Calculated properties

tetragonal (P42/nmc) Hf0.5Zr0.5O2 with Al on 6.25% of the cation sites and compensating vacancies on 1.56% of the O sites, clamped to the polar phase's (111) plane at 0% biaxial strain, in its own lowest orientation, one quasi-random Hf15Zr15Al2O63 cell by r2SCAN (remark: not checked against measurements; the tetragonal cell is distorted, and is tetragonal only on average) => pseudocubic lattice parameter, shortest axis 5.084 Å, intermediate axis length of the pseudocubic unit cell 5.093 Å, maximum pseudocubic lattice parameter 5.234 Å
Gd-doped monoclinic Hf<sub>0.5</sub>Zr<sub>0.5</sub>O<sub>2</sub> (P21/c) with Gd on 6.25% of cation sites and charge-compensating vacancies on 1.56% of O sites, +2% biaxial strain relative to the polar phase's (111) plane, lowest-energy orientation for this phase, one Hf<sub>15</sub>Zr<sub>15</sub>Gd<sub>2</sub>O<sub>63</sub> SQS cell by PBEsol (remark: not checked against measurements) => pseudocubic lattice parameter, shortest axis 4.979 Å, intermediate axis length of the pseudocubic unit cell 5.135 Å, maximum pseudocubic lattice parameter 5.326 Å
antipolar o-HfO<sub>2</sub> (Pbca) with Ce substituted at 6.25% of the cation sites, 0 GPa, Hf<sub>30</sub>Ce<sub>2</sub>O<sub>64</sub> quasirandom supercell, single configuration by r2SCAN+rVV10 => pseudocubic lattice parameter, shortest axis 5.022 Å, intermediate axis length of the pseudocubic unit cell 5.075 Å, maximum pseudocubic lattice parameter 5.239 Å
Al-doped monoclinic ZrO<sub>2</sub> (P21/c) with Al on 6.25% of cation sites and charge-compensating vacancies on 1.56% of O sites, +2% biaxial strain relative to the polar phase's (111) plane, lowest-energy orientation for this phase, one Zr<sub>30</sub>Al<sub>2</sub>O<sub>63</sub> SQS cell by PBEsol (remark: not checked against measurements) => pseudocubic lattice parameter, shortest axis 4.954 Å, intermediate axis length of the pseudocubic unit cell 5.114 Å, maximum pseudocubic lattice parameter 5.292 Å
HfO<sub>2</sub> with the monoclinic P21/c structure, N incorporated on 3.12% of anion sites, O-site vacancies (1.56%) providing charge compensation, in-plane lattice fixed to that of the (111)-oriented polar phase under +2% biaxial strain, own lowest-energy orientation, Hf<sub>32</sub>O<sub>61</sub>N<sub>2</sub> supercell by LDA (remark: not checked against measurements) => pseudocubic lattice parameter, shortest axis 4.893 Å, intermediate axis length of the pseudocubic unit cell 5.056 Å, maximum pseudocubic lattice parameter 5.260 Å
tetragonal (P42/nmc) HfO<sub>2</sub> co-doped with 6.25 at.% Mg and 12.5 at.% Ta (cation basis), 0 GPa, Hf<sub>26</sub>Ta<sub>4</sub>Mg<sub>2</sub>O<sub>64</sub> quasirandom supercell, single configuration by r2SCAN (remark: not checked against measurements; the tetragonal cell is distorted, and is tetragonal only on average) => pseudocubic lattice parameter, shortest axis 5.035 Å, intermediate axis length of the pseudocubic unit cell 5.064 Å, maximum pseudocubic lattice parameter 5.210 Å
Y-doped monoclinic HfO<sub>2</sub> (P21/c) with Y on 6.25% of cation sites and charge-compensating vacancies on 1.56% of O sites, 0 GPa, Hf<sub>30</sub>Y<sub>2</sub>O<sub>63</sub> quasirandom supercell, single configuration by r2SCAN+rVV10 => pseudocubic lattice parameter, shortest axis 5.112 Å, intermediate axis length of the pseudocubic unit cell 5.199 Å, maximum pseudocubic lattice parameter 5.276 Å
tetragonal (P42/nmc) Hf0.5Zr0.5O2 with uncompensated vacancies on 3.12% of the O sites, stress-free, one quasi-random Hf16Zr16O62 cell by HSE06 (remark: not checked against measurements) => pseudocubic lattice parameter, shortest axis 5.061 Å, intermediate axis length of the pseudocubic unit cell 5.061 Å, maximum pseudocubic lattice parameter 5.183 Å
tetragonal P42/nmc ZrO<sub>2</sub> with Ge substituting 6.25% of the cations, +1% biaxial strain relative to the polar phase's (001) plane, lowest-energy orientation for this phase, one Zr<sub>30</sub>Ge<sub>2</sub>O<sub>64</sub> SQS cell by PBEsol (remark: not checked against measurements; the tetragonal cell is distorted, and is tetragonal only on average) => pseudocubic lattice parameter, shortest axis 5.044 Å, intermediate axis length of the pseudocubic unit cell 5.083 Å, maximum pseudocubic lattice parameter 5.332 Å
tetragonal (P42/nmc) HfO2 with Gd on 3.12% of the cation sites, Sc on 3.12% of the cation sites and compensating vacancies on 1.56% of the O sites, stress-free, one quasi-random Hf30GdScO63 cell by r2SCAN (remark: not checked against measurements; the tetragonal cell is distorted, and is tetragonal only on average) => pseudocubic lattice parameter, shortest axis 5.076 Å, intermediate axis length of the pseudocubic unit cell 5.105 Å, maximum pseudocubic lattice parameter 5.213 Å
tetragonal (P42/nmc) ZrO2 with Y on 6.25% of the cation sites and Nb on 6.25% of the cation sites, clamped to the polar phase's (001) plane at -2% biaxial strain, in its own lowest orientation, one quasi-random Zr28Y2Nb2O64 cell by PBEsol (remark: not checked against measurements) => pseudocubic lattice parameter, shortest axis 4.957 Å, intermediate axis length of the pseudocubic unit cell 5.156 Å, maximum pseudocubic lattice parameter 5.185 Å
tetragonal P42/nmc HfO<sub>2</sub> with Sn substituting 6.25% of the cations, +2% biaxial strain relative to the polar phase's (111) plane, lowest-energy orientation for this phase, one Hf<sub>30</sub>Sn<sub>2</sub>O<sub>64</sub> SQS cell by r2SCAN+rVV10 (remark: not checked against measurements; the tetragonal cell is distorted, and is tetragonal only on average) => pseudocubic lattice parameter, shortest axis 5.079 Å, intermediate axis length of the pseudocubic unit cell 5.082 Å, maximum pseudocubic lattice parameter 5.214 Å
HfO<sub>2</sub> in the monoclinic P21/c phase, La substituting on 6.25% of cation sites and F on 3.12% of anion sites, 0 GPa, Hf<sub>30</sub>La<sub>2</sub>O<sub>62</sub>F<sub>2</sub> quasirandom supercell, single configuration by r2SCAN (remark: not checked against measurements) => pseudocubic lattice parameter, shortest axis 5.174 Å, intermediate axis length of the pseudocubic unit cell 5.206 Å, maximum pseudocubic lattice parameter 5.345 Å
Ga-doped, O-deficient tetragonal ZrO<sub>2</sub> (P42/nmc) with Ga on 6.25% of cation sites and compensating vacancies on 1.56% of O sites, +3% biaxial strain relative to the polar phase's (111) plane, lowest-energy orientation for this phase, one Zr<sub>30</sub>Ga<sub>2</sub>O<sub>63</sub> SQS cell by r2SCAN+rVV10 (remark: not checked against measurements; the tetragonal cell is distorted, and is tetragonal only on average) => pseudocubic lattice parameter, shortest axis 5.120 Å, intermediate axis length of the pseudocubic unit cell 5.127 Å, maximum pseudocubic lattice parameter 5.264 Å
ZrO<sub>2</sub> + 3.12 at.% Ca (cation basis), orthorhombic Pbca, antipolar, with 1.56% of O sites empty to balance the dopant charge, -2% biaxial strain relative to the polar phase's (001) plane, lowest-energy orientation for this phase, one Zr<sub>31</sub>CaO<sub>63</sub> SQS cell by PBEsol (remark: not checked against measurements) => pseudocubic lattice parameter, shortest axis 4.953 Å, intermediate axis length of the pseudocubic unit cell 5.154 Å, maximum pseudocubic lattice parameter 5.263 Å
tetragonal P42/nmc HfO<sub>2</sub> with Ce substituting 6.25% of the cations, -2% biaxial strain relative to the polar phase's (001) plane, lowest-energy orientation for this phase, one Hf<sub>30</sub>Ce<sub>2</sub>O<sub>64</sub> SQS cell by r2SCAN (remark: not checked against measurements) => pseudocubic lattice parameter, shortest axis 4.957 Å, intermediate axis length of the pseudocubic unit cell 5.163 Å, maximum pseudocubic lattice parameter 5.241 Å